First-principles data

Al2 Au1 Li1 Mg1 O5 [P21/m]; r2SCAN+rVV10 (remark: with spin-orbit coupling); energy above competing phases: 91 meV/atom
Al1 Bi1 Mn1 O5 [Pbam]; r2SCAN+U; net magnetic moment: 0.00 μB/atom
O11 V2 W2 [P-1]; DFT (r2SCAN); net magnetic moment: 0.00 μB/atom
Co1 Hf2 Mg1 Ni2 Sb3 [I-4m2]; DFT (r2SCAN); shear modulus: 78 GPa; Young's modulus: 193 GPa